We ran optB86b-vdW on r²SCAN geometries on Zr diffusion via vacancies in AlMo3 (Pm-3n) (Mo-site substitutional–vacancy pair, vacancy also on the Mo site) (remark: not checked against measurements; an upper bound; activation energies built on it missed their lab check) and found that its migration barrier in all three dimensions is 3.81 eV and its maximum saddle-point energy of the dopant-moving jumps, with the lowest dopant–vacancy pair as zero is 3.15 eV.
When a freestanding (0001) thin film (t = 0.89 nm) of rhenium (P63/mmc) (4-atomic-layer-thick film) is calculated with PBEsol on rescaled r²SCAN geometries, the N(E_F) is 0.615 states/(eV atom).
We ran PBEsol ΔSCF on HSE06 geometries on a Hf atom (bonded to 7 O at 2.03 to 2.57 Å; 3.7 Å from the defect's centre; 1.0 Å into the orthorhombic Hf0.5Zr0.5O2 from the interface) at an O vacancy with added 2 H (charge +4; 0.7 Å into the amorphous SiO2 from the interface) in a stack of o-Hf0.5Zr0.5O2(100) on a-SiO2 (remark: atoms' shifts narrowly missed their lab check; one small model of the interface; the alloy is an ordered stand-in; the passivant doesn't stay bonded at the defect; the frozen core made Hf's shifts 21% too large in test molecules) and found that its Hf 4f chemical shift relative to the same atom in the absence of the defect is 1.27 eV, its Hf 4f ΔBE, initial-state part (with defect minus without, same atom) is 1.36 eV and its final-state contribution to the Hf 4f core-level shift relative to the same atom without the defect is -0.09 eV.
When a Ga atom (bonded to 6 O; 3.80 Å from the defect) at an O vacancy with one H 2.4 Å away (charge -1; as H on metal; the missing O was bonded to 1 In, 1 Ga and 2 Zn; the metals nearest to the vacant site are Zn at 1.5 Å, Zn at 1.6 Å, In at 2.0 Å, Ga at 3.0 Å and Ga at 3.6 Å) in amorphous phase of In-Ga-Zn-O with 1:1:2 cation stoichiometry is calculated with r²SCAN (remark: such values missed their lab check; a learned potential made the glass; it may ionize in a larger cell; metals trap two of the electrons, and in HSE06 such forms are almost never as stable as charge +1; includes a lasting rearrangement of the glass), the ⁷¹Ga QCC (C_Q) is 14.6 MHz and the EFG asymmetry parameter η is 0.42.
When dissociation of adsorbed Ir(CH2CHCH) into Ir* and CH2CHCH* on Ir(100) is calculated with RPBE//rev-vdW-DF2, the E_TS − E_IS, with the adsorbed reactant as initial state is 0.69 eV.
When an O vacancy with 2 N in place of 2 O beside it (charge +3; spin moment 1 μB; 0.8 Å into the amorphous Al2O3 from the interface; nearest its centre are N at 0.2 Å, N at 1.3 Å and Al at 1.9 Å) in a stack of amorphous Al2O3/amorphous InGaZn4O7 heterostructure is calculated with PBEsol on HSE06 geometries (remark: atoms' shifts narrowly missed their lab check; one small model of the interface; includes a wider rearrangement of the stack; atoms move off their sites), the defect-induced O 1s BE shift in the initial-state approximation (one atom, 3.3 Å from the defect center) is 0.80 eV, the defect-induced O 1s BE shift in the initial-state approximation (one atom, 3.4 Å from the defect center) is 0.31 eV, the defect-induced O 1s BE shift in the initial-state approximation (one atom, 3.5 Å from the defect center) is 0.69 eV, the defect-induced O 1s BE shift in the initial-state approximation (one atom, 3.6 Å from the defect center) is 0.76 eV, the defect-induced O 1s XPS binding energy shift in the initial-state approximation for the one atom of the lower-valued of 2 types located 3.7 Å from the center of the defect is 0.61 eV and the initial-state O 1s core-level shift (CLS) in binding energy due to the defect for a single atom at 3.7 Å from its centre (higher in value of 2 inequivalent sites there) is 0.93 eV.
When CHOH_ad on the rhodium (211) facet already bearing Cp ligands at a surface density of 1.7 nm⁻² (lateral cell area: 1.78 nm²) is calculated with r²SCAN+rVV10//rev-vdW-DF2 (remark: the same calculation in rev-vdW-DF2 missed its lab check on clean surfaces; the search may have missed a lower arrangement of the layer; the slab's lower magnetic state isn't used), the formation energy (gas-phase references: CH4, H2O, H2) is 0.75 eV.
When the reaction Al(N(CH3)2)(dmap)* → Al(dmap)* + N(CH3)2* on Al/Cu-terminated θ-CuAl2(101) (dmap: 1-dimethylamino-2-propoxide) is calculated with harmonic transition-state theory on rev-vdW-DF2 (remark: this method missed its lab check on barriers), the log10 k_f(200 °C) in s⁻¹ is 4.8, the log10 k_f(300 °C) in s⁻¹ is 6.5, the log10 k_f(400 °C) in s⁻¹ is 7.7 and the log10 of the reverse reaction rate per site in s⁻¹ at unit coverages and 300 °C is 6.2.
When an O vacancy near the interface of SiO2 on the polar faces of Al0.25Ga0.75N (3.6 Å into the amorphous SiO2 from interface 1, the metal face, (0001), of Al0.25Ga0.75N against SiO2, at a site bonded to 2 Si) is calculated with HSE (remark: one site in one model), the net spin magnetic moment in charge state 0 is 0.00 μ_B and the nearest Si–Si spacing across the vacancy for q = 0 is 2.73 Å.
When an added fluorine atom in amorphous Ti42C17N41 (one cell, lowest-energy site, neighbours Ti 1.96 Å, Ti 2.03 Å, N 2.52 Å, zero-point energy not included) is calculated with r²SCAN (remark: not checked against measurements; a learned potential made the glass), the absorption energy per atom at the most stable site relative to F2 gas is -4.56 eV.
We ran RPBE on the N interstitial at the Al-terminated θ-CuAl2(001)–Ta-terminated WC-type TaN(0001) coincidence interphase boundary (one solute atom per 1.08 nm², with TaN strained 0.1% and -3.7% to fit a 3:15 surface-cell match at 15° rotation) (remark: not checked against measurements; an idealized interface, with no sites tried inside the TaN) and found that its minimum segregation energy over all sites, referenced to an interstitial site in bulk CuAl2 (negative = attractive) is -0.49 eV.
We ran rev-vdW-DF2 on an ordered monolayer of the silanetriol C6H7F9O3Si (O-H* + R-Si(OH)3 → O-Si(OH)2R* + H2O, R = 1H,1H,2H,2H-perfluorohexyl) on (0001) face of 4H-SiC fully covered with OH, one on each surface Si atom (3.05 molecules/nm², 1 per cell) (remark: on the hexagonally stacked one of this polytype's two terraces; the silanes aren't cross-linked) and found that its number of gauche torsions along the tails, N_g is 0 per cell, its average number of molecule–surface bonds is 1 per molecule and its adsorbate–surface Si–O bond length is 1.62 Å.
When SiMe3(NMe2) adsorbed on AlN(0001), with three F for every four top Al atoms (coverage 1.00 × 10¹⁴ cm⁻², molecular state) is calculated with r²SCAN+rVV10 (remark: the slab has an unscreened polarization field; a bond of the surface opens), the deformation energy of the surface is 2.10 eV, the adsorbate preparation energy is 1.00 eV, the adsorbate-surface interaction energy relative to the deformed fragments is -5.50 eV and the nonlocal dispersion component of E_ads is -0.63 eV.
We ran harmonic transition-state theory on RPBE//rev-vdW-DF2 on the decomposition of adsorbed Ni(cyclo[CCHCHCHCH])(CH2CHCH2) to adsorbed Ni(CH2CHCH2) and adsorbed cyclo[CCHCHCHCH] on the aluminum-terminated (100) surface of NiAl (remark: the saddle has no imaginary mode on a rigid slab; close to its periodic image, so may depend on the cell's size) and found that its log10 of the reverse reaction rate per site in s⁻¹ at unit coverages and 300 °C is 3.6.
When an ordered monolayer of the thiol C4H10S (R-SH → RS* + ½ H2, R = butyl) on bare θ-TaN(0001), ending in Ta (3.84 molecules per nm², 2 per cell) is calculated with rev-vdW-DF2, the number of gauche torsions along the tails, N_g is 0 per cell, the average number of molecule–surface bonds is 3 per molecule and the mean d(S_mol–Ta_surf) is 2.55 Å.
When an interstitial Au atom (Au(i)) in hexagonal gallium(III) nitride (charge +1, atom: Ga with 3 N at 1.87 to 2.05 Å, 1 Au at 2.26 Å and 2 Ga at 2.53 Å, part of the defect) is calculated with r²SCAN, the ground-state Bader charge of Ga is 1.49 e and the Bader charge difference Δq of Ga (defective minus pristine crystal) is -0.12 e.